{"compound": "Cs2PbSn2Te4", "space_group": "C2/m", "method": "r2SCAN meta-GGA", "directional harmonic mean hole mass ⟨1/mh*⟩⁻¹ [m₀]": 0.510}